Crystal  Symmetry  Case  Functional  Static permittivity, as AMSET was given it  Polar phonon's effective energy [meV]
GeInTe3  P-31m  temperature: 900, carriers: electrons, doping: 19  phonons at Γ and the response to a field (r2SCAN+rVV10)  18.1  16
AsCdGeP  I212121  -  phonons at Γ and the response to a field (r2SCAN)  14.8  30